DFT results

Q: What does r²SCAN give for layered h-AlN (constrained flat) with 16.7% Y on the cation sublattice and the dopants successively filling adjacent c-planes (stress-free, Al40Y8N48 cell) (remark: the same calculation in HSE06 missed its lab check)?
A: The calculated band-gap energy (counting any defect levels) is 2.9 eV.

Task: estimate the r2SCAN+rVV10 result for an MFM capacitor at 0 V (ferroelectric: tetragonal P4mm PbTiO3 (001), both electrodes: V (001)) (16 cation planes thick, ending in TiO2 below and PbO above, bcc V strained to fit the film, abrupt single-domain model, polarized toward the top interface, planes counted from the interface that the polarization points away from) (remark: not checked against measurements; the electrode is strained by up to 7.9%).
Answer: LDOS at EF (cation plane 7) 0.069 per eV per cation, LDOS at EF (cation plane 8) 0.00062 per eV per cation, LDOS at EF (cation plane 9) 0.056 per eV per cation, LDOS at EF (cation plane 10) 0.00053 per eV per cation, LDOS at EF (cation plane 11) 0.045 per eV per cation and LDOS at EF (cation plane 12) 0.00074 per eV per cation

Task: estimate the r2SCAN+rVV10 result for the etch step (*Ge)2(*SiH)GeH + Cl(g) → (*Ge)2(*SiH)Ge• + HCl(g) (Cl• taking H) on Si0.5Ge0.5(100)-(2×1), with one H on each dimer atom (1.22 nm² cell) (remark: this method missed its lab check on barriers; a lower path may exist; no saddle was found; one random arrangement of the alloy; semilocal DFT tends to lower or remove radicals' barriers).
Answer: energy barrier measured from the path's initial state 0.00 eV and maximum energy increase from any state to any later state along the reaction path, counting desorption 0.23 eV

Q: What does r2SCAN on r2SCAN+rVV10 geometries give for one Kr atom in amorphous Si3N4 (at one cell's lowest site, centred 2.53 Å from the nearest atom of the undisturbed glass, closest contact Kr to N 2.70 Å) (remark: not checked against measurements; a learned potential made the glass)?
A: The insertion energy (from the gas phase, negative when bound) is 2.26 eV.

Q: What does r2SCAN+rVV10//rev-vdW-DF2 give for the reaction NH* → H* + N* on Mo(321) (remark: not checked against measurements)?
A: The reaction energy for separately adsorbed reactants and products is -0.31 eV.

Task: estimate the PBEsol result for TiO2 in the rutile structure with La on 2 of the Ti sites and H on 2 of the interstitial sites in 8 formula units (lowest arrangement found, stress-free, space group P1, the ideal rutile cell's axes a ≤ b) (remark: the same calculation in PBEsol on the r2SCAN+rVV10 structure missed its lab check; the rutile cell is probably only metastable; the rutile cell is partly reconstructed).
Answer: electronic dielectric constant along a 4.99, clamped-ion permittivity along the b axis 5.13 and ε∞ along c 5.53

Q: What does r2SCAN+rVV10 give for O2-adsorbed hydroxylated bixbyite Y2O3 (111) surface, 3.1 bridging OH groups/nm² (coverage 0.52 per nm², intact) (remark: the gap nearly closes, so it's sensitive to the cell and method)?
A: The E_def,surf is 0.01 eV, the molecular deformation energy on adsorption is 0.00 eV, the interaction term of the adsorption energy, with adsorbate and surface in their deformed geometries is -0.29 eV, the non-local van der Waals contribution to the adsorption energy is -0.14 eV, the ΔZPVE upon adsorption is 0.01 eV and the highest adsorbate harmonic frequency is 1485 1/cm.

Task: estimate the binary-encounter-Bethe (BEB) theory on Hartree-Fock orbitals with an ωB97M-V threshold result for gaseous TaCl4(O2CH) (name: tetrachloro(formato)tantalum) (remark: not checked against measurements; Hartree-Fock's electronic state may differ from DFT's).
Answer: Maxwellian EII rate coefficient at kT_e = 2 eV 1.9e-16 m³/s, Maxwellian EII rate coefficient at kT_e = 3 eV 2.2e-15 m³/s, Maxwellian EII rate coefficient at kT_e = 5 eV 1.9e-14 m³/s and Maxwellian EII rate coefficient at kT_e = 10 eV 1.1e-13 m³/s

Task: estimate the HSE06 ΔSCF on r2SCAN+rVV10 geometries result for a C atom (bonded to 3 F and C; C-F 1.33 to 1.38 Å, C-C 1.51 Å) of intact adsorbed hexafluoroacetylacetone (enol) on OH-terminated amorphous HfO2 (6.7 OH nm⁻²) (coverage 0.84 per nm²) (remark: its lab check passed, but had no case like this; one small patch, and a learned potential made the glass; at best metastable, as a reacted form is lower; a bond of the surface opens; less sure, as electrons probably drifted into a level that the hole pulls down).
Answer: C 1s core ionization energy (relative to the vacuum level of the surface with no adsorbate, calibrated using one experimental peak) 297.84 eV

Q: What does ωB97M-V//r2SCAN+rVV10 give for the reaction aniline → NHPh* + H* (by N-H scission, opening one of the surface's Si-O bonds) on α-cristobalite SiO2(101) surface with 4.9 Si-H groups per nm² (1.63 nm² cell) (remark: r2SCAN+rVV10 missed its lab check on barriers)?
A: The reaction barrier from the adsorbed state is 2.04 eV and the apparent activation energy relative to the separated reactants is 1.53 eV.

Q: What does RPBE//PBE0-D3(BJ) give for the gas-phase reaction Al(CH3CH(CH2)CH3)2(Me-amd) → Al(CH3CH(CH2)CH3)2 + Me-amd (Me-amd: N,N'-dimethylacetamidinate) (remark: not checked against measurements)?
A: The reaction enthalpy at 298 K is 407.9 kJ mol⁻¹.

Q: What does RPBE//rev-vdW-DF2 give for Ir(cyclo[CCH2CH2CHCHCH2CH2CH])Cp adsorbed on Ir(211) (remark: the same calculation in rev-vdW-DF2 missed its lab check)?
A: The formation energy w.r.t. Ir(s) + CH4(g) + H2(g) is 14.50 eV.